{"formula": "amorphous HfO2 with 6.7 OH per nm²", "case": "tricarbonyl(trimethylenemethane)ruthenium adsorbed on a full inhibitor layer of butanethiol (bound by BuSH + OH* → C4H9S* + H2O; 3.3 per nm²), 1.19 nm² cell", "xc": "HSE06-D3(BJ)//r²SCAN+rVV10", "remark": "not checked against measurements; one patch of a glass that a learned potential made", "adsorption energy for molecular (undissociated) adsorption, negative if favorable [eV]": -0.70}
{"formula": "amorphous SiO2 with 4.1 OH/nm²", "case": "HfCl4 adsorbed on a full inhibitor layer of 1,3-diisopropylimidazol-2-ylidene (bound by IiPr + H* → C9H17N2*; 0.7 per nm²), cell footprint 1.45 nm²", "xc": "ωB97M-V//r²SCAN+rVV10", "remark": "not checked against measurements; includes a rearrangement of the surface; one patch of a glass that a learned potential made; the slab has a lower form", "adsorption energy for molecular (undissociated) adsorption, negative if favorable [eV]": -2.69}
{"formula": "amorphous Al2O3 with 7.2 OH per nm²", "case": "MoCl5 adsorbed on a full inhibitor layer of hexanethiol (bound by HexSH + OH* → C6H13S* + H2O; 4.5 per nm²), less one molecule per cell,, 1.11 nm² cell", "xc": "r²SCAN+rVV10", "remark": "not checked against measurements; includes a rearrangement of the surface; one patch of a glass that a learned potential made; the slab has a lower form", "adsorption energy for molecular (undissociated) adsorption, negative if favorable [eV]": -0.90}
{"formula": "bare W(110)", "case": "TaCl5 adsorbed, 1.13 nm² cell", "xc": "r²SCAN+rVV10", "adsorption energy for molecular (undissociated) adsorption, negative if favorable [eV]": -4.57}
{"formula": "clean molybdenum (110) surface", "case": "H2O adsorbed on a full inhibitor layer of butanal (bound by butanal → C4H7O* + ½ H2; 5.9 per nm²), cell footprint 1.54 nm²", "xc": "optB88-vdW//r²SCAN+rVV10", "remark": "r2SCAN+rVV10 missed its lab check on layers' densities and losses; the reference surface relaxed to a lower form", "adsorption energy for molecular (undissociated) adsorption, negative if favorable [eV]": -0.14}
{"formula": "clean platinum (111) surface", "case": "MoO2Cl2 adsorbed on a full inhibitor layer of bis(dimethylamino)dimethylsilane (bound by SiMe2(NMe2)2 → SiC6H17N2* + ½ H2; 1.2 per nm²), cell footprint 1.67 nm²", "xc": "optB88-vdW//r²SCAN+rVV10", "remark": "not checked against measurements", "adsorption energy for molecular (undissociated) adsorption, negative if favorable [eV]": -1.38}
{"formula": "clean (100) surface of TiN", "case": "MoCl5 adsorbed on a full inhibitor layer of butanal (bound by butanal → C4H7O* + ½ H2; 5.6 per nm²), less one molecule per cell,, cell footprint 1.78 nm²", "xc": "rev-vdW-DF2//r²SCAN+rVV10", "remark": "not checked against measurements; its electronic state is in doubt; the adsorbed precursor is ionized, so this holds only at about one per cell", "adsorption energy for molecular (undissociated) adsorption, negative if favorable [eV]": -1.33}
{"formula": "bare Ru(0001)", "case": "methoxo(methyl)bis(methylcyclopentadienyl)hafnium adsorbed on a full inhibitor layer of 3-hexyne (bound by hexyne → C6H9* + ½ H2; 3.2 per nm²), less one molecule per cell,, 1.57 nm² cell", "xc": "rev-vdW-DF2//r²SCAN+rVV10", "remark": "not checked against measurements", "adsorption energy for molecular (undissociated) adsorption, negative if favorable [eV]": -0.51}
{"formula": "amorphous Si3N4 surface with 4.3 NH2 nm⁻² and 4.3 NH nm⁻²", "case": "WCl5 adsorbed on a full inhibitor layer of acetylacetone (enol) (bound by Hacac + NH2* → C5H7O2* + NH3; 3.4 per nm²), less one molecule per cell,, cell footprint 1.16 nm²", "xc": "r²SCAN+rVV10", "remark": "not checked against measurements; one patch of a glass that a learned potential made; the slab has a lower form", "adsorption energy for molecular (undissociated) adsorption, negative if favorable [eV]": -1.72}
{"formula": "clean copper (111) surface", "case": "RuO4 adsorbed on a full inhibitor layer of acetic acid (bound by AcOH → C2H3O2* + ½ H2; 6.7 per nm²), cell footprint 1.48 nm²", "xc": "r²SCAN+rVV10", "remark": "not checked against measurements; the adsorbed precursor is ionized, so this holds only at about one per cell", "adsorption energy for molecular (undissociated) adsorption, negative if favorable [eV]": -0.90}
{"formula": "amorphous Ta2O5 with 4.7 OH/nm²", "case": "HfCl4 adsorbed on a full inhibitor layer of trimethoxy(propyl)silane (bound by Si(nPr)(OMe)3 + H* → SiC5H13O2* + CH4O; 1.6 per nm²), cell footprint 1.27 nm²", "xc": "r²SCAN+rVV10", "remark": "not checked against measurements; one patch of a glass that a learned potential made; the slab has a lower form", "adsorption energy for molecular (undissociated) adsorption, negative if favorable [eV]": -1.43}
{"formula": "hydroxylated (-111) surface of monoclinic ZrO2, with 4.5 bridging OH groups per nm²", "case": "tricarbonyl(trimethylenemethane)ruthenium adsorbed on a full inhibitor layer of 3-hexyne (bound by hexyne + H* → C6H11*; 3.0 per nm²), less one molecule per cell,, cell footprint 1.33 nm²", "xc": "r²SCAN+rVV10", "remark": "not checked against measurements; includes a rearrangement of the surface; the reference layer relaxed to a lower form", "adsorption energy for molecular (undissociated) adsorption, negative if favorable [eV]": -0.67}